[r2SCAN] tetragonal BaPdAgSn2 in I-4m2: heat of formation = -0.56 eV atom⁻¹
[r2SCAN] orthorhombic Ti3Ga3Al2 in Pmmm: heat of formation = -0.47 eV atom⁻¹
[r²SCAN+U] monoclinic Ba2CoPdO6 in C2/m: heat of formation = -1.80 eV atom⁻¹
[r²SCAN+rVV10] monoclinic CuTeSe4 in P2/c: heat of formation = 0.04 eV atom⁻¹
[r2SCAN] orthorhombic Ti5Co6Al in Immm: heat of formation = -0.47 eV atom⁻¹
[r²SCAN+rVV10] triclinic KInPuCl5 in P-1: heat of formation = -2.04 eV atom⁻¹
[r2SCAN] tetragonal Ca4GeP4 in P42/nmc: heat of formation = -1.12 eV atom⁻¹
[r²SCAN+U] monoclinic CrSiO2 in P2/c: heat of formation = -1.73 eV atom⁻¹
[r²SCAN+rVV10] monoclinic C8H12Cl2CuN6 in P21/c: heat of formation = -0.14 eV atom⁻¹
[r²SCAN+rVV10] orthorhombic NaBaInS3 in Cmcm: heat of formation = -1.49 eV atom⁻¹
[r2SCAN] MgNi2P2 in I4/mmm: heat of formation = -0.59 eV atom⁻¹
[r²SCAN+U] trigonal Rb3Na2PuF9 in P-3m1: heat of formation = -3.27 eV atom⁻¹
[r²SCAN+rVV10] monoclinic C9H16O5 in P21: heat of formation = -0.41 eV atom⁻¹
[r2SCAN] orthorhombic AcMg2Pt in Cmcm: heat of formation = -0.73 eV atom⁻¹
[r²SCAN+U+rVV10] orthorhombic NH4MnPO4·H2O in Pnma: heat of formation = -1.46 eV atom⁻¹
[r2SCAN] orthorhombic YSc5Zn6 in Immm: heat of formation = -0.39 eV atom⁻¹
[r2SCAN] monoclinic Cs5UO6 in C2/m: heat of formation = -2.15 eV atom⁻¹
[r²SCAN+rVV10] C4H11BBrF4N in P21/m: heat of formation = -0.87 eV atom⁻¹
[r²SCAN+rVV10] rhombohedral Rb4NaNp3S8 in R-3m: heat of formation = -1.77 eV atom⁻¹
[r2SCAN] trigonal ordered Hf0.5Zr0.5As in P-3m1: heat of formation = -1.24 eV atom⁻¹
[r2SCAN] hexagonal LaFe5 in P6/mmm: heat of formation = 0.13 eV atom⁻¹
[r2SCAN] cubic TlCu6O8I in Fm-3m: heat of formation = -0.73 eV atom⁻¹
[r2SCAN] monoclinic TiV5C6 in C2/m: heat of formation = -0.61 eV atom⁻¹
[r2SCAN] monoclinic HfZrTiNi4As4 in Pm: heat of formation = -0.79 eV atom⁻¹
[r2SCAN] tetragonal Ag3Al in I4/mmm: heat of formation = -0.03 eV atom⁻¹
[r²SCAN+rVV10] trigonal Rb3LiCu2Br8 in P-3m1: heat of formation = -1.23 eV atom⁻¹
[r²SCAN+rVV10] K4Sm3BiS8 in R-3m: heat of formation = -1.87 eV atom⁻¹
[r²SCAN+rVV10] Cs2RhCl6 in Fm-3m: heat of formation = -1.57 eV atom⁻¹
[r2SCAN] monoclinic V2Se3 in C2/c: heat of formation = -0.97 eV atom⁻¹
[r2SCAN] K2ZrSi2O7 in P21/c: heat of formation = -3.05 eV atom⁻¹
[r2SCAN] Ca5Zn3 in P4/mmm: heat of formation = -0.19 eV atom⁻¹
[r2SCAN] orthorhombic ordered Ta0.5Nb0.5Pd3 in Pmm2: heat of formation = -0.46 eV atom⁻¹